According to HSE06 hybrid DFT, a neutral Rh vacancy in SrRh2SiGe (space group I4mm) (25-atom cell, from the pure elements) (remark: doubtful: it includes the strain energy of another functional's geometry) has an energy of formation of 2.79 eV.

According to HSE06 hybrid DFT, a neutral N monovacancy (V<sub>N</sub>) in tetragonal TiHf<sub>4</sub>CN<sub>4</sub> (space group I4/m) (30-atom host supercell, chemical potentials taken from the elemental phases) (remark: doubtful: it includes the strain energy of another functional's geometry) has an energy of formation of 3.26 eV.

At the optPBE-vdW level, a neutral Ru monovacancy (V<sub>Ru</sub>) (14-fold site) in orthorhombic Al<sub>4</sub>CuRu<sub>3</sub> (space group Pmmm) (32-atom host supercell, chemical potentials taken from the elemental phases) (remark: doubtful: it includes the strain energy of another functional's geometry) shows an energy of formation of 1.60 eV.

According to SevenNet-0 (machine-learned potential), a neutral Pd vacancy (site 4 of 4) in TaPd9Zn2 (space group P4/mmm) (48-atom cell, from the pure elements) has an energy of formation of 1.44 eV.

At the PET-OMat-S (machine-learned potential) level, a neutral Te monovacancy (V<sub>Te</sub>) (site 2 of 2) in monoclinic Y<sub>6</sub>Si<sub>2</sub>PTe<sub>3</sub> (space group C2/m) (36-atom host supercell, chemical potentials taken from the elemental phases) shows an energy of formation of 3.62 eV.

According to r2SCAN+D3(BJ)-ATM, a neutral Sc monovacancy (V<sub>Sc</sub>) in orthorhombic ZrAgScSe<sub>4</sub> (space group Imma) (28-atom host supercell, chemical potentials taken from the elemental phases) has an energy of formation of 7.33 eV.

According to DFT-LDA, neutral Al on the Zr site (Al<sub>Zr</sub>) in trigonal Al<sub>3</sub>PdCo<sub>2</sub>Zr<sub>3</sub> (space group P31m) (27-atom host supercell, chemical potentials taken from the elemental phases) (remark: doubtful: it includes the strain energy of another functional's geometry) has an energy of formation of 1.31 eV.

At the HSE06 hybrid DFT level, a neutral In monovacancy (V<sub>In</sub>) (site 2 of 4) in monoclinic ordered In<sub>0.625</sub>Al<sub>0.375</sub>N (space group Pm) (32-atom host supercell, chemical potentials taken from the elemental phases) shows an energy of formation of 6.34 eV.

At the PET-OMat-S (machine-learned potential) level, a neutral Te monovacancy (V<sub>Te</sub>) (next to 2 Hf and 1 Ta) in monoclinic TaHf<sub>2</sub>Se<sub>3</sub>Te<sub>3</sub> (space group Cm) (27-atom host supercell, chemical potentials taken from the elemental phases) (remark: doubtful: it includes the strain energy of another functional's geometry) shows an energy of formation of 2.23 eV.

At the PET-OMAD-S (machine-learned potential) level, a neutral C monovacancy (V<sub>C</sub>) (site 5 of 5) in orthorhombic Si<sub>8</sub>C<sub>7</sub>Ge (space group Pmm2) (64-atom host supercell, chemical potentials taken from the elemental phases) (remark: doubtful) shows an energy of formation of 3.58 eV.

According to optB88-vdW, neutral Au on the As site (Au<sub>As</sub>) in rhombohedral Au<sub>3</sub>K<sub>3</sub>As<sub>2</sub> (space group R-3m) (32-atom host supercell, chemical potentials taken from the elemental phases) (remark: doubtful: it includes the strain energy of another functional's geometry) has an energy of formation of 1.37 eV.

At the DFT (PBEsol) level, a neutral Cr-on-B antisite (site 2 of 3) in CrB2 (space group P63/mmc) (48-atom cell, Cr-rich) shows an energy of formation of 5.18 eV.